Formula	Space group	System	Method	Remark	Result
Rb₂K₂HgAs₂	R3̄m	-	r2SCAN+rVV10	-	Vzz at the Hg nucleus -71.0 ×10²¹ V/m²; η of the EFG at Hg 0.00; magnitude of CQ(Hg) 665 MHz; highest zero-field quadrupole resonance frequency of the Hg nuclei 332 MHz
CuTcBr6	C2/m	-	r2SCAN+rVV10 shifted to the HSE06 gap	-	direct absorption coefficient at 589 nm 11 per μm
In₂Sn₃S₇	P2₁/m	hole carriers	r2SCAN+SOC	The undoped crystal's own electrons and holes change the coefficient by 10 μV/K or more up to 10¹⁸ per cm³ at 600 K and up to 10¹⁹ at 900 K, and the second set's often at heavier doping and lower temperature too. Those values hang on the gap, and on giving electrons and holes the same relaxation time. r2SCAN usually makes a gap too narrow. HSE06 gives these bands a gap of 1.02 eV	absolute Seebeck coefficient S(T = 300 K) at doping level N = 1e+21 cm⁻³ 34 μV K⁻¹
FeCoB2	Pmc21	-	r2SCAN+SOC	-	orbital moment μL of Fe for spins parallel to the a axis 0.020 Bohr magnetons; orbital moment μL of Co for spins parallel to the a axis 0.011 Bohr magnetons; Fe orbital magnetic moment (spin quantization axis along [0 1 −0.06]) 0.029 Bohr magnetons; Co orbital magnetic moment (spin quantization axis along [0 1 −0.06]) 0.016 Bohr magnetons
RbNa₂Hg₂Br₇	Imm2	-	r2SCAN+rVV10	-	η of the EFG at Rb 0.20
KMgFe2Cl8	C2/m	-	hybrid DFT (HSE06)	-	computed band gap Eg 0.36 eV
Cu2MgSiSe3S	Cm	-	GW (G0W0@r2SCAN)	-	computed direct band gap 2.37 eV; computed band gap with SOC 2.35 eV; computed Eg^dir (with SOC) 2.35 eV
FePt4Zn3	Pmma	-	r2SCAN+SOC	-	Fe orbital magnetic moment (spin quantization axis along b) 0.036 Bohr magnetons; orbital moment μL of Fe for spins parallel to the a axis 0.052 Bohr magnetons